Calculated properties

DFT (r2SCAN) predicts that AlPt₅Sc (space group P4/mmm) has a bulk resistivity times mean free path along the axis where the product is largest of 13.7 ×10⁻¹⁶ Ω m².

DFT (r2SCAN) gives LaO₆SbZr (space group P3̄1c) a Pugh ratio (K/G) of 2.45, a P-wave velocity V_P of 6.09 km s⁻¹, a transverse speed of sound of 3.13 km s⁻¹, a mean sound velocity v_m of 3.51 km s⁻¹, a Debye temperature of 428 K and a lower limit of lattice thermal conductivity of 1.2 W/m·K.

DFT (r2SCAN) gives GeHf₆Sb₂ (space group P6̄2m) an unsigned quadrupole coupling constant (QCC) of Sb of 29.5 MHz and a highest zero-field quadrupole resonance frequency of the Sb nuclei of 8.86 MHz.

DFT (r2SCAN) predicts that Ba2InSi (space group Amm2) has a real part ε_1 of the complex permittivity for 633 nm light of 8.7 and an ε_2 at 633 nm of 14.

r²SCAN+U predicts that Na5Co2O5 (space group C2/c) has a hull distance of 4 meV/atom and a theoretical density of 3.17 g/cm3.

r²SCAN+rVV10 gives Hg4PaI5 (space group I4/m) a Hg 5d electron count per atom (filled states) of 10, an occupied Hg 5d band centre relative to the VBM of -4.94 eV, a Pa 6d electron count per atom (filled states) of 2.8, a Pa 5f electron count per atom (filled states) of 1.7, an occupied Pa 5f band centre relative to the VBM of -1.77 eV and an I 5p electron count per atom (filled states) of 5.1.

DFT (r2SCAN) gives Nb₂O₁₅P₄ (space group P2₁) a band gap pressure coefficient of 48.0 meV/GPa, a theoretical volumetric deformation potential of the energy gap of -1.73 eV, a theoretical hydrostatic deformation potential of the lowest direct gap (dE/d ln V) of -1.89 eV and a bulk modulus of 36.1 GPa.

r²SCAN+rVV10 predicts that r-BS (space group R-3m) has a B 2p electron count per atom (filled states) of 2.3, a S 3p electron count per atom (filled states) of 4.1 and an occupied S 3p band centre relative to the VBM of -4.98 eV.

DFT (r2SCAN) gives As₂Zr (space group Pnma) a modulus of elasticity in shear of 76.1 GPa, an elastic modulus of 188 GPa, a Poisson ratio of 0.23, a theoretical density of 6.95 g/cm3, a bulk modulus of 117 GPa and a universal elastic anisotropy (A_U) of 0.15.

DFT (r2SCAN) predicts that MnSc₅ (space group C2/m) has a zz component of the Mn electric-field-gradient tensor in its principal axis system of -1.30 ×10²¹ V/m², an electric field gradient asymmetry η at the manganese nucleus of 0.88, an unsigned quadrupole coupling constant (QCC) of Mn of 10.4 MHz and a highest zero-field quadrupole resonance frequency of the Mn nuclei of 2.81 MHz.

DFT (r2SCAN) gives Ba₂In₃Ni₂ (space group C2/m) an unscreened Drude plasma frequency ħω_p of 3.10 eV, a minimum Drude plasma frequency over polarization directions of 2.57 eV, a lowest-energy plasmon of 10.18 eV, a localised surface plasmon Q factor (−ε_1/ε_2) for 633 nm light of 0.01, a solar absorptance of an opaque sample of 45 % and a luminous transmittance of a 10 nm thick film of 30 %.

r²SCAN+rVV10 shifted to the HSE06 gap gives F₈Ge₂Sn (space group C2/m) a direct absorption edge (α = 1 μm⁻¹) of 4.79 eV, a theoretical absorption onset relative to the band gap of 0.11 eV, a direct absorption edge (α = 10 μm⁻¹) of 5.31 eV, a direct absorption coefficient at 589 nm of 0.00 per μm and an ideal solar conversion efficiency of a 0.5 micron thick PV cell without phonon-assisted absorption of 0.0 %.